At the DFT (r2SCAN) level, Mo2ReSi6 [I4/mmm] shows a net magnetization of 0.0 μB per atom.

At the hybrid DFT (HSE06) level, calcium metagermanate perovskite [Pnma] shows a computed direct band gap of 3.96 eV.

According to DFT (r2SCAN), Sr19CuIn12 [Pm] has a bulk elastic modulus of 23 GPa.

According to DFT (r2SCAN), a neutral Cu-site vacancy (V_Cu) in Hf3Pd2CuInSn2 [P3m1] (Cu-rich) has a defect formation enthalpy ΔHf of 2.0 eV.